First-principles data

With r2SCAN+U, we obtain for Li4MnO6Pt (#5) a mean electron mass of 1.90 electron masses.
With r2SCAN+rVV10, we obtain for GaSiTe (#166) a mean electron mass of 0.27 electron masses.
With r2SCAN, we obtain for HoO6Rb3Tm2 (#12) a mean electron mass of 0.57 electron masses.
With r2SCAN, we obtain for Bi3HfNbO9 (#4) a mean electron mass of 0.82 electron masses.